{"formula": "RuAl8", "sg": "I4/mmm", "case": "(001) surface, 7.8 Å film", "xc": "r²SCAN", "work function [eV]": 4.5}
{"formula": "La2AuZn4Al3", "sg": "P-4m2", "xc": "r2SCAN+SOC", "density of states within about 0.4 eV of the Fermi level [states/eV per atom]": 0.436}
{"formula": "tetragonal Pt2 Sr1 Zr2", "sg": "I4/mmm", "case": "neutral native platinum interstitial, 25-atom cell", "xc": "vdW-DF3-opt2", "density of states within about 0.4 eV of the Fermi level [states/eV per atom]": 0.587}
{"formula": "tetragonal Co1 Fe4 Ni1 Pd2", "sg": "P4/mmm", "xc": "r²SCAN", "lattice constant a [Å]": 5.290, "lattice constant c [Å]": 3.596}
{"formula": "tetragonal Ni2 Ru1 W1", "sg": "I4/mmm", "case": "(100) facet, 7.3 Å film", "xc": "optPBE-vdW", "work function [eV]": 4.8}
{"formula": "tetragonal Pd7 Si2 Y1", "sg": "I4/mmm", "case": "(100) facet, 8.0 Å film", "xc": "HSE06", "density of states within about 0.2 eV of the Fermi level [states/eV per atom]": 0.347}
{"formula": "rhombohedral Mg2 Rh1 Sr1", "sg": "R3m", "case": "neutral magnesium-on-rhodium antisite, 32-atom cell, from the pure elements", "xc": "r²SCAN", "defect formation energy [eV]": 1.7}
{"formula": "orthorhombic B12 Ni1 Ta17", "sg": "Amm2", "xc": "r2SCAN+SOC", "density of states within about 0.4 eV of the Fermi level [states/eV per atom]": 0.349}
{"formula": "CoAl12", "sg": "Im-3", "xc": "HSE06", "density of states within about 0.4 eV of the Fermi level [states/eV per atom]": 0.323}
{"formula": "tetragonal Al8 Cr1", "sg": "I4/mmm", "case": "(001) facet, 7.8 Å film", "xc": "LDA", "density of states within about 0.2 eV of the Fermi level [states/eV per atom]": 0.535, "largest spin moment on one atom [μB]": 3.238}
{"formula": "rhombohedral Al3 Mo2 V2", "sg": "R-3m", "case": "(0001) facet, 12.3 Å film", "xc": "GGA-PBEsol", "density of states within about 0.2 eV of the Fermi level [states/eV per atom]": 0.802}
{"formula": "SrSi2-type barium disilicide", "case": "neutral native silicon interstitial, 24-atom cell, Si-rich", "xc": "HSE06", "remark": "doubtful: it includes the strain energy of another functional's geometry", "defect formation energy [eV]": 2.5}
{"formula": "tetragonal Ag1 C1 Ru1 Sc2", "sg": "P4/mmm", "case": "silicon atom occupying a carbon lattice site, 1 in 6", "xc": "HSE06", "substitution energy [eV]": 2.7}
{"formula": "orthorhombic Al3 Ni2 Si1 Ta1 Ti1", "sg": "Pmm2", "xc": "MACE-MPA-0 (machine-learned potential)", "bulk modulus [GPa]": 158}
{"formula": "tetragonal Hg2 S4 Si1", "sg": "I-42m", "case": "(101) facet, 15.1 Å film", "xc": "r²SCAN", "surface energy [J/m2]": 0.2}
{"formula": "monoclinic Al4 As4 Cd1 Se1", "sg": "Cm", "xc": "PBEsol+D3", "onset of strong absorption (10 per μm) [eV]": 2.492, "reflectance at 589 nm [%]": 33.86, "refractive index at 589 nm": 3.768, "extinction coefficient at 589 nm": 0.234, "refractive index at 193 nm": 1.282, "extinction coefficient at 193 nm": 2.442}
{"formula": "tetragonal Al1 Fe2 Zn1", "sg": "P4/mmm", "case": "neutral zinc-on-aluminum antisite, 32-atom cell", "xc": "r²SCAN", "mean outward shift of the defect site's first shell of neighbours [Å]": -0.001, "largest shift of a host atom [Å]": 0.022}
{"formula": "cinnabar-type mercury selenide", "case": "nickel atom occupying a mercury lattice site, 1 in 12", "xc": "HSE06", "calculated widest gap near the Fermi level [eV]": 1.095, "calculated gap between filled and empty levels [eV]": 1.095, "expt.": "undoped HgSe (F-43m): band gap = 0.0 eV (zero-gap material)"}
{"formula": "tetragonal ordered Mg0.25Cd0.75Te", "sg": "I-42m", "case": "neutral magnesium vacancy defect, 40-atom cell", "xc": "r²SCAN", "mean outward shift of the defect site's first shell of neighbours [Å]": -0.215, "largest shift of a host atom [Å]": 0.215}
{"formula": "monoclinic Cr1 Ga1 Se3", "sg": "Cc", "case": "titanium atom occupying a chromium lattice site, 1 in 6", "xc": "HISS", "calculated gap between filled and empty levels [eV]": 1.522, "net spin moment of the cell [μB]": 16, "largest spin moment on one atom [μB]": 3.201}
{"formula": "orthorhombic As1 Rb2 Tl1", "sg": "Amm2", "xc": "HSE06", "calculated band gap [eV]": 0.7}
{"formula": "trigonal Ba2 S3 Sr1", "sg": "P-3m1", "xc": "SCAN", "hole mass (harmonic mean over directions) [m_e]": 0.607}
{"formula": "triclinic Cd1 Pb1 S2", "sg": "P1", "case": "neutral sulfur vacancy defect (site 6 of 6), 24-atom cell, from the pure elements", "xc": "GGA-PBEsol", "defect formation energy [eV]": 2.2}
{"formula": "cubic calcium metasilicate perovskite", "sg": "Pm-3m", "case": "tungsten atom occupying a silicon lattice site, 1 in 8", "xc": "LDA", "net spin moment of the cell [μB]": 1.999}